DFT results

At the PBEsol ΔSCF on r2SCAN+rVV10 geometries level, a C atom (in C4H13N2Si; bonded to 3 H and N; one of 4 alike) of the adsorbed product of the step O-H* + SiH(NMe2)3 → O-SiH(NMe2)2* + HNMe2 on (101) surface of α-cristobalite SiO₂ with a single-silanol density of 4.9 nm⁻² (adsorbed at an areal density of 0.61/nm²) (remark: its lab check passed, but had no case like this; the product may have lower forms) shows an EB(C 1s) (adsorbate-free surface E_vac = 0, calibrated to one experimental line) of 291.15 eV.